Simulation summary

Formula & Symmetry & Case & Method & Remark & Result \\
\hline
slab model of the orthorhombic Pca21 Hf$_{0.5}$Zr$_{0.5}$O$_{2}$ (001) surface (free-standing, 6 cation layers) & - & c-axis polar, Hf and Zr planes alternating, (1×2) cell, 2 OH⁻ adsorbed at the positive polar face and 2 H⁺ at the negative polar face, 2 Ga substituted for Hf and 1 O vacancy in each 53 Å² cell, dopants in the first cation layer of the positive polar face & r2SCAN+rVV10 & not checked against measurements; sensitive to the arrangement of H; the k-mesh can miss a band edge & ionisation energy (polarization's positive face) 6.71 eV; ionisation energy (polarization's negative face) 5.65 eV; electron affinity (polarization's positive face) 2.75 eV; electron affinity (polarization's negative face) 1.69 eV; calculated band gap (counting any surface states) 3.96 eV \\
dried amorphous SiO2, with strained, exposed Si and 1.4 free OH per nm² & - & surface O atom (bonded to 2 Si, and to Sn of the adsorbate; 0.7 Å below the adsorbate-free surface's top heavy atom) beside intact adsorbed Sn(NMe2)4, coverage 0.69 per nm² & r2SCAN+rVV10 & one small patch, and a learned potential made the glass; the surface is metastable, as it has a lower form & shortest bond length O-Si 1.69 Å; longest bond length O-Si 1.95 Å; bond length O-Sn (to the adsorbate) 2.05 Å \\
gaseous PtOCl2(CO)2 & - & - & PBE0-D3(BJ)//ωB97X-D3(BJ) & the singlet is spin-contaminated, so the true gap may be twice this; a species has a lower, rearranged form; strong spin-orbit coupling is left out & energy of the singlet relative to the triplet 7.6 kJ/mol \\
trinickel silicide (Ni$_{3}$Si) & Pm$\bar{3}$m & Al$_{i}$ & RPBE on r2SCAN geometries & not checked against measurements; a lower, disordered structure isn't counted; it pushes an atom of Ni off its site & solution energy (against bulk Al) 2.49 eV \\
a-InGaO (In:Ga = 1:5) & - & In atom (bonded to 6 O and 1 H; to 5 O without the defect; 2.30 Å from the defect) at interstitial H (charge -1; as H on metal; nearest metals Ga at 1.5 Å, In at 2.3 Å, Ga at 2.3 Å, Ga at 3.5 Å and Ga at 3.5 Å) & LAK on r2SCAN geometries & such values missed their lab check, which had only other elements; a learned potential made the glass; usually not the lowest form at this charge; includes a lasting rearrangement of the glass & quadrupole coupling C_Q of ¹¹⁵In 335 MHz \\
diffusion of Nb along the (10$\bar{1}$1)[1$\bar{2}$10] symmetric tilt GB in hcp Ru & - & - & RPBE & the same calculation in r2SCAN missed its lab check & energy of the substitutional Nb above the most stable state of Nb there 0.00 eV; energy of the pair of substitutional Nb and a vacancy on Ru sites above the most stable state of Nb there 1.82 eV \\
4H-carborundum & - & arsenic replacing silicon neighboring vanadium replacing silicon, 4H polytype, charge +1, spin 1/2, on the hexagonal site of Si and the quasi-cubic site of Si, about Cs symmetry, nucleus: Si with 4 C at 1.87 to 1.89 Å, 3.11 Å from the atom with the most spin, mean of 2 alike & HSE06 & - & net spin on the atom (in its Voronoi cell) 0.004 electrons; net s spin on the atom (in its PAW sphere) 0.001 electrons; net p spin on the atom (in its PAW sphere) 0.002 electrons \\
Ta2N & P-3m1 & free-standing 0.79 nm diameter [0001] nanowire, 18 atoms per repeat, as Ta12N6 & r2SCAN & - & share of the bulk's bonds lost in the ideal cut (bonds of up to 2.61 Å) 28 %; share of undercoordinated atoms in the ideal cut 67 % \\
SiH$_{2}$Cl$_{2}$* dissociation into SiHCl$_{2}$* and H* on Si-terminated TaSi$_{2}$(10$\bar{1}$2) with 17.7 preadsorbed Ta atoms per nm² & - & A = 1.53 nm² & harmonic transition-state theory on RPBE//rev-vdW-DF2 & the layer has a lower arrangement that the search missed; the barrier may be far too high, as the path may not begin at the reactant's lowest pose; the saddle is mainly another motion than the bond's breaking; further bonds break past the saddle & log10 of the reaction probability per collision from the gas (300 °C) -4.5 \\
an O vacancy near the interface of amorphous SiO2 on β-Ga2O3(-201) & - & 1.7 Å into the β-Ga2O3 from interface 2, at a site bonded to 3 Ga & TASK & one site in one model; shallow levels aren't counted; a nearby site is lower; a lower state of another sort isn't counted; includes a wider rearrangement of the stack & stable charge with the Fermi level at the VBM of β-Ga2O3 2 e; stable charge with the Fermi level at the CBM of β-Ga2O3 0.00 e \\
a-GaZnO (Ga:Zn = 5:1) & - & Ga atom (bonded to 4 O; 3.73 Å from the defect) at interstitial H (charge -1; as a hydroxyl; nearest metals Zn at 2.5 Å, Ga at 2.5 Å, Ga at 2.5 Å, Ga at 2.6 Å and Ga at 2.8 Å) & r2SCAN & not checked against measurements; a learned potential made the glass; metals trap two of the electrons; includes a lasting rearrangement of the glass; without the cell's charged background, about 0.2 eV higher per unit of positive charge; with the core hole its sign may differ & initial-state Ga 1s binding-energy shift (relative to its element's mean in the defect-free film) 0.05 eV; initial-state Ga 1s binding-energy shift (relative to the same atom without the defect) -0.09 eV \\
Ga–O bond cleavage by H$_{3}$PO$_{4}$ in the gallium silicate cluster model Ga(OH)$_{2}$(H$_{2}$O)-OSi(OH)$_{3}$ in aqueous solution & - & extra explicit waters: 3, etchant: 1 M, path: new group binds to the metal first & LC-ωPBE-D3(BJ)/SMD//B3LYP-D4 & this method missed its lab check; the change with temperature is unreliable; the metal has fewer neighbors than in many solids, so may react far more easily than its film; the metal may hold too few waters; ωB97M-V's barriers on metals are below measured ones; forms with a further bridge, which can be much lower, were left out & log10 of the Eyring rate per bond in s⁻¹ (80 °C, 1 mol/L of etchant) 9.0; log10 of the Eyring rate per bond in s⁻¹ (160 °C, 1 mol/L of etchant) 8.7 \\